When a sheet of Zr2Ti2Te5Se3 is calculated with PET-OMat-S (machine-learned potential), the mixing enthalpy ΔH_mix with respect to ZrTiSe₄ and ZrTiTe₄ in the same 2D structure is 6.032 meV/atom.
When a freestanding sheet of Ti₂Zr₂Te₃Se₅ is calculated with DFT-r2SCAN (remark: doubtful: it includes the strain energy of another functional's geometry), the mixing enthalpy ΔH_mix with respect to ZrTiSe₄ and ZrTiTe₄ in the same 2D structure is 9.045 meV/atom.
When a sheet of ZrTiTe3Se is calculated with DFT-PBEsol, the mixing enthalpy ΔH_mix with respect to ZrTiSe₄ and ZrTiTe₄ in the same 2D structure is 3.596 meV/atom.
When a freestanding sheet of Ti₂Zr₂Te₇Se is calculated with HSEsol (remark: doubtful: it includes the strain energy of another functional's geometry), the mixing enthalpy ΔH_mix with respect to ZrTiSe₄ and ZrTiTe₄ in the same 2D structure is -0.519 meV/atom.